Computed values

LiCaZn4Ga2Al2 (C222) by WC => E_f -0.2 eV atom⁻¹
ordered CdAl₀.₅In₁.₅O₄ (R3̄m, #166) by r2SCAN => E_f -1.9 eV atom⁻¹
ordered Mg₀.₂Hg₀.₈O (I4̄, #82) by LDA => E_f -0.8 eV atom⁻¹
ZrAgGa (I4mm) by r²SCAN+D3(BJ)-ATM => E_f -0.3 eV atom⁻¹